•Ge≡Ge3 defect near the SiO2/Ge(001) interface, 0.7 Å into the Ge from interface 1, total charge 0, reaction: Ge• + HCl → Ge-Cl + H; r2SCAN+rVV10 (remark: one path at one site in one model; the released atom ends up bonded, not free; an end point may not be fully relaxed; the reactants have a lower arrangement; not checked against measurements); initial-state energy on the reaction path, measured from the bare neutral dangling bond and isolated HCl 0.30 eV